Relaxed structures from a DFT study of Zr on Si's site at the 90° Shockley partial in Si (Fd-3m)

They can include metastable forms and reference structures, such as a clean host or a free molecule. Learned potentials proposed many of the starting structures, and made any amorphous part.

The defect in the dipole's cell (Si575Zr), relaxed in r2SCAN:
576
Lattice="18.8433 -18.9121 -0.0004 21.0148 18.9121 -0.0003 0 0 15.3992" pbc="T T T"
Si 23.086 -12.992 0.045
Si 18.675 -12.203 0.044
Si 25.258 -12.159 0.034
Si 11.971 -9.785 0.032
Si 14.201 -9.008 -0.001
Si 7.474 -6.644 0.049
Si 9.707 -5.781 0.045
Si 33.027 6.753 0.049
Si 28.491 9.872 0.019
Si 15.171 12.167 0.038
Si 21.755 12.212 0.039
Si 17.345 12.997 0.043
Si 23.97 12.999 0.047
Si 21.012 -16.151 0.11
Si 16.571 -15.35 0.106
Si 16.462 -12.99 0.053
Si 9.695 -3.366 0.067
Si 31.772 -2.888 0.141
Si 5.066 -2.745 0.111
Si 35.379 2.759 0.127
Si 8.649 2.898 0.127
Si 4.344 3.568 0.105
Si 17.248 15.348 0.102
Si 23.871 15.359 0.097
Si 19.422 16.161 0.111
Si 37.947 -0.394 0.208
Si 2.482 0.403 0.203
Si 4.739 -0.39 0.266
Si 35.69 0.398 0.281
Si 9.09 0.62 0.533
Si 31.346 -0.608 0.564
Zr 30.352 3.597 0.716
Si 29.061 -0.62 1.412
Si 11.359 0.629 1.42
Si 15.742 -0.393 1.683
Si 22.403 -0.39 1.743
Si 18.004 0.396 1.743
Si 24.666 0.387 1.676
Si 26.37 -5.93 1.838
Si 26.429 -3.593 1.795
Si 13.148 -3.468 1.821
Si 19.896 -3.541 1.82
Si 28.645 -2.903 1.782
Si 15.449 -2.738 1.813
Si 22.13 -2.74 1.807
Si 18.282 2.745 1.805
Si 24.955 2.737 1.793
Si 11.775 2.911 1.78
Si 27.26 3.46 1.76
Si 13.99 3.597 1.795
Si 20.517 3.55 1.814
Si 14.054 5.935 1.836
Si 27.356 5.854 1.838
Si 15.305 -9.829 1.93
Si 21.949 -9.845 1.915
Si 28.522 -9.799 1.859
Si 17.535 -9.05 1.918
Si 24.145 -9.04 1.903
Si 30.74 -6.791 1.857
Si 17.562 -6.687 1.872
Si 24.164 -6.697 1.86
Si 19.794 -5.9 1.862
Si 13.088 -5.846 1.877
Si 20.631 5.909 1.856
Si 16.26 6.703 1.858
Si 22.864 6.701 1.862
Si 29.618 6.657 1.916
Si 9.688 6.797 1.855
Si 16.283 9.047 1.903
Si 22.899 9.064 1.91
Si 29.612 9.06 1.95
Si 11.906 9.806 1.86
Si 25.13 9.849 1.921
Si 18.479 9.853 1.912
Si 17.708 -16.142 2.042
Si 19.902 -15.349 2.029
Si 13.11 -13.005 1.991
Si 19.791 -12.993 1.975
Si 15.336 -12.202 1.974
Si 21.988 -12.199 1.964
Si 10.825 -9.011 1.957
Si 10.828 -6.608 1.96
Si 32.919 -5.986 1.97
Si 6.317 -5.88 1.98
Si 32.862 -3.655 2.049
Si 6.244 -3.509 2.022
Si 8.465 -2.645 2.029
Si 5.44 2.769 2.041
Si 7.568 3.661 2.04
Si 7.509 5.992 1.966
Si 18.443 12.207 1.963
Si 25.107 12.22 1.966
Si 20.641 13.002 1.972
Si 20.536 15.357 2.027
Si 22.732 16.152 2.031
Si 35.009 -2.797 2.052
Si 1.413 -0.4 2.123
Si 39.021 0.408 2.127
Si 32.22 2.487 2.141
Si 34.309 3.538 2.085
Si 34.674 -0.463 2.239
Si 5.805 0.423 2.215
Si 8.085 -0.309 2.393
Si 32.402 0.185 2.47
Si 12.373 -0.301 3.415
Si 28.051 0.305 3.4
Si 25.753 -0.401 3.576
Si 14.666 0.407 3.583
Si 29.644 -3.759 3.733
Si 16.549 -3.538 3.744
Si 23.201 -3.531 3.735
Si 18.81 -2.751 3.741
Si 25.424 -2.744 3.71
Si 12.024 -2.642 3.738
Si 19.077 -0.401 3.675
Si 21.332 0.406 3.674
Si 28.419 2.647 3.687
Si 14.996 2.75 3.712
Si 21.605 2.757 3.732
Si 17.218 3.54 3.734
Si 23.869 3.543 3.73
Si 10.772 3.758 3.73
Si 18.646 -9.837 3.849
Si 25.227 -9.828 3.833
Si 27.423 -9.055 3.787
Si 14.175 -9.045 3.85
Si 20.859 -9.046 3.836
Si 14.199 -6.664 3.807
Si 20.887 -6.689 3.791
Si 27.424 -6.736 3.767
Si 29.643 -6.062 3.77
Si 16.454 -5.9 3.792
Si 23.101 -5.887 3.78
Si 17.325 5.896 3.778
Si 23.98 5.907 3.775
Si 10.781 6.063 3.768
Si 12.999 6.74 3.766
Si 19.54 6.7 3.786
Si 26.241 6.667 3.782
Si 13.003 9.059 3.788
Si 19.572 9.058 3.832
Si 26.261 9.053 3.834
Si 15.2 9.833 3.834
Si 21.787 9.851 3.841
Si 16.471 -12.983 3.909
Si 23.085 -12.992 3.896
Si 18.683 -12.196 3.896
Si 25.257 -12.16 3.885
Si 11.935 -9.843 3.882
Si 7.475 -6.646 3.899
Si 9.706 -5.78 3.897
Si 9.695 -3.365 3.918
Si 30.779 3.361 3.89
Si 30.74 5.79 3.86
Si 32.965 6.669 3.902
Si 28.496 9.868 3.876
Si 15.172 12.165 3.89
Si 21.754 12.211 3.89
Si 17.348 12.99 3.902
Si 23.969 12.999 3.897
Si 23.871 15.359 3.948
Si 21.012 -16.151 3.965
Si 16.614 -15.34 3.981
Si 31.778 -2.926 4.001
Si 5.066 -2.745 3.961
Si 35.439 2.762 4.015
Si 8.646 2.898 3.978
Si 4.344 3.568 3.957
Si 17.254 15.337 3.971
Si 19.425 16.158 3.965
Si 4.739 -0.39 4.117
Si 37.963 -0.397 4.066
Si 2.482 0.403 4.055
Si 35.713 0.397 4.136
Si 31.336 -0.661 4.438
Si 9.088 0.62 4.383
Si 29.053 -0.625 5.268
Si 11.358 0.63 5.27
Si 15.741 -0.395 5.532
Si 24.68 0.402 5.526
Si 26.428 -3.591 5.645
Si 28.642 -2.906 5.63
Si 22.415 -0.387 5.589
Si 18.002 0.395 5.593
Si 24.986 2.747 5.641
Si 11.774 2.911 5.629
Si 27.294 3.484 5.637
Si 13.987 3.597 5.643
Si 28.523 -9.799 5.71
Si 30.74 -6.789 5.708
Si 17.561 -6.69 5.722
Si 24.165 -6.695 5.71
Si 13.085 -5.852 5.727
Si 19.794 -5.9 5.711
Si 26.371 -5.928 5.687
Si 13.147 -3.472 5.67
Si 19.9 -3.541 5.668
Si 15.447 -2.74 5.662
Si 22.136 -2.736 5.656
Si 18.283 2.744 5.653
Si 20.52 3.55 5.661
Si 14.054 5.935 5.685
Si 20.635 5.909 5.703
Si 27.347 5.862 5.708
Si 16.259 6.704 5.708
Si 22.87 6.699 5.708
Si 9.688 6.798 5.706
Si 11.906 9.807 5.711
Si 13.099 -13.017 5.839
Si 19.793 -12.991 5.829
Si 15.325 -12.207 5.824
Si 21.989 -12.197 5.816
Si 15.298 -9.836 5.781
Si 21.951 -9.843 5.766
Si 17.53 -9.053 5.767
Si 10.818 -9.023 5.807
Si 24.146 -9.038 5.754
Si 10.828 -6.618 5.808
Si 32.923 -5.993 5.826
Si 6.317 -5.881 5.829
Si 7.51 5.992 5.816
Si 29.606 6.619 5.783
Si 16.282 9.047 5.754
Si 29.616 9.03 5.793
Si 22.901 9.062 5.758
Si 25.134 9.844 5.767
Si 18.479 9.851 5.765
Si 18.444 12.203 5.82
Si 25.108 12.217 5.813
Si 20.64 13.003 5.823
Si 17.724 -16.141 5.912
Si 19.913 -15.345 5.89
Si 32.864 -3.665 5.914
Si 6.243 -3.509 5.872
Si 34.989 -2.764 5.898
Si 8.464 -2.645 5.879
Si 31.976 2.65 5.898
Si 5.439 2.77 5.893
Si 34.198 3.522 5.89
Si 7.568 3.661 5.891
Si 20.536 15.358 5.881
Si 22.733 16.152 5.883
Si 1.417 -0.4 5.978
Si 39.027 0.409 5.985
Si 34.631 -0.415 6.079
Si 5.805 0.424 6.066
Si 8.085 -0.308 6.244
Si 32.348 0.312 6.269
Si 12.371 -0.303 7.263
Si 28.049 0.311 7.263
Si 25.753 -0.398 7.428
Si 14.664 0.406 7.431
Si 19.08 -0.4 7.522
Si 21.336 0.407 7.519
Si 27.426 -9.049 7.637
Si 20.886 -6.69 7.641
Si 27.429 -6.729 7.616
Si 29.647 -6.049 7.62
Si 16.453 -5.901 7.641
Si 23.1 -5.887 7.629
Si 29.651 -3.743 7.583
Si 16.55 -3.538 7.593
Si 23.202 -3.531 7.585
Si 18.812 -2.751 7.588
Si 25.424 -2.742 7.561
Si 12.023 -2.645 7.586
Si 14.992 2.749 7.558
Si 28.404 2.655 7.567
Si 21.611 2.758 7.578
Si 17.213 3.54 7.578
Si 23.877 3.546 7.574
Si 10.774 3.759 7.58
Si 17.325 5.896 7.625
Si 23.975 5.909 7.628
Si 10.782 6.063 7.618
Si 13.001 6.74 7.616
Si 19.54 6.699 7.633
Si 26.23 6.674 7.64
Si 13.005 9.059 7.638
Si 23.088 -12.99 7.747
Si 18.673 -12.202 7.745
Si 25.26 -12.157 7.735
Si 11.932 -9.848 7.732
Si 18.64 -9.841 7.698
Si 25.23 -9.824 7.683
Si 14.171 -9.047 7.7
Si 20.855 -9.049 7.685
Si 7.476 -6.654 7.744
Si 14.198 -6.666 7.656
Si 9.706 -5.785 7.744
Si 30.722 5.794 7.732
Si 19.572 9.057 7.683
Si 26.259 9.056 7.687
Si 15.202 9.832 7.687
Si 21.786 9.852 7.688
Si 28.498 9.857 7.718
Si 15.172 12.165 7.746
Si 21.754 12.212 7.74
Si 17.343 13.003 7.749
Si 23.969 12.999 7.745
Si 21.015 -16.15 7.823
Si 16.554 -15.349 7.814
Si 16.457 -12.989 7.758
Si 9.694 -3.369 7.766
Si 31.777 -2.882 7.843
Si 5.064 -2.741 7.809
Si 35.353 2.758 7.843
Si 8.649 2.899 7.827
Si 30.734 3.377 7.789
Si 4.347 3.57 7.812
Si 32.953 6.664 7.755
Si 17.241 15.356 7.816
Si 23.87 15.359 7.798
Si 19.417 16.163 7.813
Si 37.945 -0.391 7.912
Si 2.483 0.405 7.908
Si 4.739 -0.387 7.968
Si 35.685 0.402 7.986
Si 9.09 0.621 8.233
Si 31.339 -0.601 8.265
Si 29.059 -0.616 9.123
Si 11.36 0.63 9.119
Si 15.739 -0.396 9.38
Si 22.41 -0.388 9.438
Si 18 0.395 9.438
Si 24.672 0.403 9.375
Si 26.372 -5.926 9.536
Si 26.432 -3.588 9.495
Si 13.147 -3.472 9.518
Si 19.898 -3.542 9.517
Si 28.646 -2.899 9.482
Si 15.446 -2.741 9.51
Si 22.134 -2.737 9.505
Si 18.275 2.744 9.496
Si 24.969 2.749 9.496
Si 11.777 2.911 9.479
Si 27.274 3.48 9.5
Si 13.991 3.597 9.494
Si 20.507 3.551 9.498
Si 14.055 5.935 9.535
Si 15.296 -9.838 9.631
Si 21.949 -9.845 9.615
Si 28.524 -9.798 9.559
Si 17.527 -9.054 9.617
Si 24.145 -9.038 9.602
Si 30.742 -6.788 9.556
Si 17.559 -6.691 9.571
Si 24.166 -6.695 9.559
Si 13.085 -5.852 9.575
Si 19.792 -5.901 9.56
Si 20.629 5.909 9.552
Si 27.341 5.862 9.561
Si 29.598 6.633 9.642
Si 16.262 6.702 9.558
Si 22.862 6.703 9.556
Si 9.69 6.799 9.555
Si 16.284 9.045 9.605
Si 29.61 9.04 9.646
Si 22.898 9.065 9.606
Si 11.908 9.809 9.56
Si 18.479 9.855 9.613
Si 25.129 9.85 9.615
Si 19.885 -15.349 9.734
Si 13.09 -13.015 9.693
Si 19.789 -12.994 9.676
Si 15.318 -12.209 9.675
Si 21.987 -12.199 9.664
Si 10.816 -9.022 9.656
Si 10.828 -6.617 9.657
Si 32.917 -5.975 9.673
Si 6.314 -5.873 9.668
Si 6.243 -3.504 9.716
Si 8.465 -2.645 9.727
Si 5.446 2.77 9.743
Si 7.573 3.662 9.741
Si 7.512 5.993 9.666
Si 18.441 12.211 9.667
Si 25.106 12.221 9.662
Si 20.639 13.005 9.673
Si 20.531 15.361 9.73
Si 22.729 16.154 9.732
Si 17.683 -16.14 9.753
Si 32.853 -3.641 9.76
Si 34.983 -2.751 9.752
Si 1.407 -0.398 9.825
Si 39.011 0.412 9.832
Si 31.942 2.673 9.795
Si 34.17 3.524 9.757
Si 34.613 -0.403 9.939
Si 5.808 0.423 9.916
Si 8.087 -0.308 10.093
Si 32.33 0.333 10.133
Si 12.374 -0.301 11.113
Si 28.04 0.316 11.114
Si 25.746 -0.4 11.276
Si 14.667 0.407 11.281
Si 29.658 -3.746 11.43
Si 16.548 -3.538 11.441
Si 23.199 -3.532 11.433
Si 18.808 -2.752 11.436
Si 25.421 -2.744 11.409
Si 12.025 -2.641 11.435
Si 19.072 -0.401 11.369
Si 21.324 0.405 11.364
Si 28.397 2.662 11.423
Si 14.997 2.75 11.41
Si 21.578 2.758 11.418
Si 17.219 3.539 11.431
Si 23.826 3.551 11.402
Si 10.776 3.759 11.431
Si 18.641 -9.842 11.546
Si 25.229 -9.825 11.531
Si 14.171 -9.044 11.55
Si 20.855 -9.049 11.534
Si 27.426 -9.05 11.485
Si 14.198 -6.664 11.505
Si 20.885 -6.691 11.489
Si 27.43 -6.73 11.464
Si 29.651 -6.052 11.468
Si 16.452 -5.9 11.49
Si 23.099 -5.889 11.477
Si 17.326 5.895 11.477
Si 23.964 5.913 11.475
Si 10.783 6.064 11.468
Si 13.002 6.741 11.465
Si 19.54 6.699 11.483
Si 26.22 6.681 11.486
Si 13.004 9.06 11.487
Si 19.573 9.057 11.53
Si 26.253 9.064 11.535
Si 15.201 9.836 11.533
Si 21.787 9.852 11.539
Si 16.46 -12.989 11.605
Si 23.086 -12.991 11.595
Si 18.674 -12.202 11.593
Si 25.259 -12.158 11.584
Si 11.932 -9.844 11.581
Si 7.469 -6.629 11.585
Si 9.706 -5.778 11.591
Si 9.696 -3.365 11.615
Si 30.714 5.804 11.583
Si 32.948 6.67 11.61
Si 28.483 9.895 11.55
Si 15.17 12.17 11.589
Si 21.755 12.212 11.589
Si 17.34 13.008 11.599
Si 23.969 13 11.595
Si 23.871 15.36 11.646
Si 21.011 -16.151 11.66
Si 16.533 -15.349 11.672
Si 31.776 -2.864 11.701
Si 5.066 -2.745 11.659
Si 35.322 2.769 11.717
Si 8.651 2.898 11.678
Si 30.725 3.392 11.721
Si 4.343 3.569 11.655
Si 17.235 15.363 11.668
Si 19.413 16.166 11.664
Si 4.739 -0.39 11.815
Si 37.935 -0.388 11.764
Si 2.482 0.404 11.754
Si 35.674 0.413 11.843
Si 31.336 -0.581 12.141
Si 9.091 0.62 12.083
Si 29.042 -0.642 12.962
Si 11.361 0.629 12.97
Si 15.742 -0.393 13.231
Si 24.653 0.396 13.218
Si 26.423 -3.6 13.341
Si 28.639 -2.921 13.326
Si 22.397 -0.391 13.283
Si 18.003 0.396 13.291
Si 24.903 2.751 13.314
Si 11.778 2.911 13.329
Si 27.171 3.49 13.287
Si 13.992 3.596 13.344
Si 28.523 -9.798 13.409
Si 30.74 -6.788 13.407
Si 17.56 -6.689 13.42
Si 24.162 -6.7 13.407
Si 19.792 -5.902 13.409
Si 26.368 -5.935 13.383
Si 13.088 -5.845 13.424
Si 13.149 -3.466 13.368
Si 19.894 -3.543 13.365
Si 15.449 -2.737 13.361
Si 22.127 -2.741 13.352
Si 18.281 2.744 13.354
Si 20.516 3.55 13.36
Si 14.055 5.934 13.385
Si 20.63 5.909 13.404
Si 27.328 5.87 13.408
Si 16.261 6.703 13.407
Si 22.862 6.701 13.409
Si 29.565 6.714 13.437
Si 9.688 6.798 13.405
Si 11.906 9.808 13.41
Si 13.104 -13.015 13.536
Si 19.789 -12.994 13.524
Si 15.326 -12.205 13.521
Si 21.986 -12.2 13.513
Si 15.3 -9.832 13.478
Si 21.948 -9.847 13.464
Si 17.531 -9.052 13.465
Si 10.819 -9.009 13.502
Si 24.143 -9.042 13.451
Si 10.829 -6.608 13.505
Si 32.918 -5.981 13.52
Si 6.317 -5.88 13.527
Si 7.51 5.992 13.515
Si 16.283 9.047 13.452
Si 22.898 9.065 13.458
Si 29.593 9.094 13.47
Si 18.48 9.852 13.461
Si 25.129 9.85 13.468
Si 18.443 12.206 13.511
Si 25.106 12.221 13.514
Si 20.64 13.004 13.521
Si 17.702 -16.141 13.588
Si 19.897 -15.349 13.576
Si 32.854 -3.651 13.604
Si 6.244 -3.509 13.571
Si 34.975 -2.742 13.603
Si 8.466 -2.645 13.577
Si 5.441 2.77 13.59
Si 34.108 3.52 13.636
Si 7.569 3.661 13.589
Si 20.534 15.36 13.575
Si 22.732 16.153 13.58
Si 1.411 -0.399 13.672
Si 39.018 0.411 13.677
Si 34.589 -0.391 13.789
Si 5.806 0.423 13.764
Si 31.825 2.772 13.847
Si 8.086 -0.309 13.942
Si 32.311 0.404 14.001
Si 27.951 0.19 14.948
Si 12.373 -0.302 14.964
Si 25.683 -0.466 15.12
Si 14.667 0.407 15.133
Si 28.185 2.503 15.133
Si 19.08 -0.397 15.223
Si 21.334 0.408 15.22
Si 27.424 -9.052 15.336
Si 20.876 -6.7 15.34
Si 27.425 -6.733 15.316
Si 29.644 -6.056 15.32
Si 16.465 -5.886 15.34
Si 23.088 -5.906 15.328
Si 29.649 -3.752 15.284
Si 23.174 -3.557 15.283
Si 16.556 -3.528 15.293
Si 25.388 -2.79 15.258
Si 18.815 -2.746 15.288
Si 12.025 -2.643 15.286
Si 14.996 2.75 15.261
Si 21.6 2.759 15.284
Si 17.218 3.54 15.283
Si 23.858 3.549 15.274
Si 10.774 3.758 15.28
Si 17.325 5.896 15.327
Si 23.968 5.912 15.33
Si 30.79 6.038 15.326
Si 10.781 6.063 15.317
Si 13.001 6.74 15.315
Si 19.539 6.699 15.335
Si 26.222 6.681 15.336
Si 13.004 9.059 15.336
Si 18.638 -9.845 15.396
Si 25.227 -9.826 15.382
Si 20.852 -9.056 15.384
Si 14.214 -6.638 15.355
Si 19.572 9.058 15.381
Si 26.255 9.062 15.389
Si 15.201 9.834 15.383
Si 21.787 9.851 15.39
